r²SCAN run on amorphous mixed oxide of indium, gallium and zinc in the atomic proportions 2:1:3, Zn atom (bonded to 4 O; 3.95 Å from the defect) at an O vacancy holding one H (charge -1; as H on metal; the missing O was bonded to 2 In and 2 Zn; nearest metals Zn at 1.5 Å, In at 1.7 Å, Zn at 2.1 Å, In at 2.5 Å and In at 3.5 Å) (remark: not checked against measurements; a learned potential made the glass; it may ionize in a larger cell; metals trap two of the electrons, and in HSE06 such forms are almost never as stable as charge +1; without the cell's charged background, about 0.2 eV higher per unit of positive charge; with the core hole its sign may differ) finished: Zn 1s XPS binding energy shift (initial-state approximation) referenced to the mean of all Zn sites in the defect-free film = 0.18 eV, initial-state zinc 1s core-electron binding energy minus that of the same atom without the defect = 0.04 eV
r²SCAN run on a-InGaO (In:Ga = 2:1), In atom (bonded to 5 O; to 6 O without the defect; 2.28 Å from the defect) at an O vacancy (charge 0; the missing O was bonded to 3 In; nearest metals In at 1.6 Å, In at 1.9 Å, In at 2.3 Å, In at 3.3 Å and In at 3.5 Å) (remark: such values missed their lab check, which had only other elements; a learned potential made the glass) finished: ¹¹⁵In nuclear quadrupole coupling constant (C_Q) = -100 MHz, η (EFG) = 0.89
r2SCAN on HSE06 geometries run on MgO, Fe substituting for Mg (FeMg), charge 0, spin 2, about C2h symmetry, nucleus: Mg with 6 O at 2.06 to 2.11 Å, 4.21 Å from the atom with the most spin, mean of 4 alike (remark: the isotropic part lacks core polarization) finished: ²⁵Mg isotropic hyperfine coupling constant = -0.54 MHz, anisotropic ²⁵Mg hyperfine coupling constant b (A∥ = a + 2b) = -0.10 MHz
r2SCAN+rVV10//rev-vdW-DF2 run on loss of one F atom from adsorbed SiCl₂F to the Co/Si-terminated CoSi₂(110) surface, leaving SiCl₂* and F* (remark: the same calculation in rev-vdW-DF2 missed its lab check) finished: Ea from the adsorbed reactant = 0.48 eV
r2SCAN+rVV10 run on tetragonal P4mm BaTiO₃(001) ferroelectric capacitor with Pt(001) electrodes under short-circuit boundary conditions, 17-cation-plane film, TiO₂-ended, fcc Pt epitaxially strained to the film, abrupt interfaces, one polar domain, outermost cation layer at the top interface 100 % Nb, positive bound charge at the top interface, planes numbered from the negatively charged bottom interface (remark: not checked against measurements) finished: plane-resolved DOS at E = EF in cation plane no. 1 = 0.10 per eV per cation, plane-resolved DOS at E = EF in cation plane no. 2 = 0.0071 per eV per cation, plane-resolved DOS at E = EF in cation plane no. 3 = 0.0056 per eV per cation, plane-resolved DOS at E = EF in cation plane no. 4 = 0.00015 per eV per cation, plane-resolved DOS at E = EF in cation plane no. 5 = 0.00023 per eV per cation, plane-resolved DOS at E = EF in cation plane no. 6 = 3.5e-06 per eV per cation
r2SCAN+rVV10 run on hydroxylated α-Al₂O₃(0001) surface with 15.3 bridging OH groups per nm², gain peak (mostly the O-H stretch of hydrogen-bonded OH bonded to two Al and Ti) in the infrared difference spectrum (after less before, reacting groups only, field normal to the surface, 20 cm-1 line width) of the step O-SiMe3* + TiCl4 → O-TiCl3* + SiMe3Cl (earlier: SiMe3(NMe2) binds at O-H and loses NMe2 as HNMe2), A_cell = 1.4 nm² (remark: such values missed their lab check in r2SCAN+rVV10; the product may have lower forms) finished: harmonic frequency = 3427 cm-1
harmonic transition-state theory on rev-vdW-DF2 run on elementary step HCOOH* → CHOH* + O* on EtCp-covered Mo(110) (2.3 EtCp nm⁻²), lateral cell area: 1.75 nm² (remark: this method missed its lab check on clean surfaces' barriers) finished: log10(k1/s⁻¹), forward step, T = 200 °C = 6.7, log10(k1/s⁻¹), forward step, T = 300 °C = 7.8, log10(k1/s⁻¹), forward step, T = 400 °C = 8.6, log10 of the reverse reaction rate per site in s⁻¹ at unit coverages and 300 °C = -3.2
DD-r2SCAN run on cubic BAs (F4̄3m, no. 216), Sn substituting for B (SnB), lowest-energy configuration for each charge state (remark: not checked against measurements) finished: isotropic elastic dipole in charge state 0 (positive for lattice expansion) = 21.5 eV
HSE06 run on monoclinic HfO₂ (P2₁/c, no. 14), Nb–Ca defect pair (NbHf–CaHf), charge 0, spin 1/2, about C1 symmetry, nucleus: Nb with 7 O at 1.86 to 2.32 Å, part of the defect, 3.73 Å from the atom with the most spin (remark: transition-metal guests' couplings missed their lab check; this charge is never the stable one) finished: smallest-magnitude principal value of the ⁹³Nb hyperfine tensor = -0.45 MHz, ⁹³Nb HFC principal value (middle in magnitude) = -0.70 MHz, largest-magnitude ⁹³Nb A-tensor eigenvalue = -1.27 MHz, core contribution to the ⁹³Nb Fermi contact term = 0.04 MHz
HSE06 ΔSCF on r2SCAN+rVV10 geometries run on Si₀.₅Ge₀.₅(100)-(2×1) slab whose dimer atoms each carry one Cl, C atom (in C2H5Zn; bonded to 3 H and C) of reacted ZnEt2 (split into C2H5ClZn (with Cl from the slab, on Cl) and C2H5 (on Ge)), surface concentration Γ = 0.82 nm⁻² (remark: its lab check passed, but had no case like this; one random arrangement of the alloy; other products may be lower) finished: C 1s binding energy (referenced to the vacuum level of the adsorbate-free surface, calibrated to one measured line) = 289.92 eV
r2SCAN+rVV10 run on rutile TiO2 with 1 Y for Ti and 1 V for Ti in 16 formula units, lowest arrangement found, stress-free, space group P1, the ideal rutile cell's axes a ≤ b (remark: this method missed its lab check; the rutile cell can't hold a distortion that may lower it; the cell is polar, so this may be a frozen ferroelectric's response; undoped rutile TiO2 comes out much too soft) finished: a-axis soft-mode frequency = 139 cm-1, frequency of the soft mode polarized along b = 139 cm-1, c-axis soft-mode frequency = 72 cm-1, fractional soft-mode contribution to ε_ion along a = 0.54, b-axis soft-mode contribution normalized to the b-axis ionic dielectric constant = 0.36, relative contribution of the soft mode to the lattice dielectric constant along c = 0.16
HSE06+D3(BJ) run on S on O's site near the interface of amorphous Al2O3 on monolayer MoS2, 3.6 Å into the amorphous Al2O3 from interface 1, at a site bonded to 3 Al (remark: one site in one model; shallow levels aren't counted; includes a wider rearrangement of the stack) finished: ground-state charge for an electron chemical potential at the VBM of monolayer MoS₂ = 2 e, energetically favored charge state for a Fermi energy at the bottom of the conduction band of single-layer MoS₂ = 0.00 e
LAK + Landauer transport run on Σ3 (111)[11̄0] symmetric tilt grain boundary of CsCl-structured RuAl with substitutional Sn on Al sites, segregant areal density 1.62 nm^-2 (remark: the same calculation in r2SCAN missed its lab check on pure metals' clean boundaries; may not be converged) finished: added area-specific resistance vs. the undoped boundary = -0.2 fΩ m², AR = 1.32 fΩ m², average probability of electron reflection = 64.7 %, area-normalized Landauer conductance = 0.4890 ×10¹⁵ S/m²
r²SCAN run on Zn at the Σ19 (331)[1-10] symmetric tilt grain boundary in fcc Cu, substituting for Cu 1.8 Å from the boundary plane, one solute atom per 1.11 nm² (remark: this method missed its lab check) finished: segregation energy from substitutional solution in bulk copper (negative when the solute is bound) = -0.03 eV
r2SCAN+rVV10 run on clean Al-adatom AlN(0001̄)-(2×2) surface, reaction InCH3(g) → InCH3* (adsorption of a growth species), lateral cell area of 1.00 nm² (remark: not checked against measurements; the molecule splits as it adsorbs) finished: energy of adsorption (negative when energetically favourable) = -3.86 eV
HSE06 on r2SCAN geometries run on a-InZnO (In:Zn = 1:5), O atom (bonded to 2 In and 2 Zn; 3.26 Å from the defect) at an O vacancy holding one H (charge -1; as H on metal; the missing O was bonded to 1 In and 3 Zn; nearest metals Zn at 1.7 Å, Zn at 1.9 Å, In at 2.1 Å, Zn at 2.6 Å and Zn at 2.9 Å) (remark: such values missed their lab check; a learned potential made the glass; it may ionize in a larger cell; metals trap two of the electrons, and in HSE06 such forms are almost never as stable as charge +1) finished: C_Q (e²qQ/h) of ¹⁷O = 2.98 MHz
r2SCAN+rVV10 run on H-Si(110) surface with each top Si atom singly terminated, etch step (*Si)(*SiH)2SiCl + Cl2(g) → (*SiH)2SiCl2 + *SiCl (Cl2 breaking the Si-Si back bond), 1.25 nm² slab model finished: post-reaction outward dipole of the simulation cell minus that of the pre-reaction surface (any gas-phase product excluded) = -0.22 e Å
HISS run on bixbyite In₂O₃ (Ia3̄, no. 206), Au substituting for In (AuIn), 6-fold O-coordinated In site, mean distance 2.18 Å, total magnetic moment 1 μB for q = +1 and 0 μB for q = 0, metastable configuration for q = 0 (remark: one charge is never the lowest (negative U); such values missed their lab check) finished: Franck–Condon energy EFC in final charge state +1, from the ground-state geometry of initial charge state 0 = 1.22 eV, SHR in charge state +1, from the geometry of charge state 0 = 31, effective harmonic phonon energy of the q = +1 potential energy curve in the +1/0 configuration coordinate diagram = 36 meV, Franck–Condon energy EFC in final charge state 0, from the ground-state geometry of initial charge state +1 = 1.39 eV, SHR in charge state 0, from the geometry of charge state +1 = 43, effective harmonic phonon energy of the q = 0 potential energy curve in the +1/0 configuration coordinate diagram = 29 meV
r2SCAN+rVV10 on rescaled rev-vdW-DF2 geometries run on outward F diffusion at NiSi(010) (Ni/Si termination), b shortest, c longest axis, 1.7 F atoms/nm², from the most stable site 2.15–4.3 Å below the surface to the most stable one up to 2.15 Å below (remark: not checked against measurements; a lower route may have been missed; the saddle leads to a state with a displaced host atom; not the effective barrier, as the route passes a lower minimum that would trap the atom) finished: ETS − EIS without zero-point energy = 0.16 eV
LDA run on 180°-twisted (antiparallel) GeI₂ bilayer whose stacking slides from AbC AcB to AbC BaC, site order: bottom to top, uppercase = anion (remark: not checked against measurements; the LDA lacks long-range dispersion) finished: interlayer adhesion energy = 9.00 meV/Å²
HSE06 run on cassiterite (SnO₂), Si substituting for Sn (SiSn), total magnetic moment 1 μB for q = +1 and 0 μB for q = 0 finished: E(0/1+) - E_VBM = 0.49 eV, E_CBM - E(0/1+) = 2.37 eV
DD-r2SCAN run on GaN, F–Cd defect pair (Fᵢ–Cd_Ga), lowest-energy configuration for each charge state (remark: not checked against measurements) finished: lowest principal value of the force dipole tensor at defect charge q = -1, Fermi level at the top of the valence band (positive when it dilates the crystal) = 19.6 eV, elastic dipole P_mid (intermediate eigenvalue, positive for outward expansion of the crystal), charge -1, EF = VBM = 20.2 eV, largest principal value of the elastic dipole tensor in charge state -1 with the Fermi level at the VBM (positive for lattice expansion) = 23.7 eV
rev-vdW-DF2 with HSE06 band edges run on InAl3P4 (P-43m), interstitial Li, an ordered alloy, with the pure elements as reservoirs (remark: a lower state may be missing; not checked against measurements) finished: ΔHf (EF = E_VBM + Eg/2) = -0.48 eV, favored charge state for the Fermi level at the gap center = 1 e
r2SCAN+rVV10 run on Se-doped monoclinic Hf₀.₅Zr₀.₅O₂ (P21/c) with Se on 1.56% of anion sites, relaxed lattice parameters and positions (zero stress), one Hf₁₆Zr₁₆O₆₃Se SQS, no configurational averaging finished: ρ = 8.051 g/cm3, effective polar-mode frequency = 338 cm-1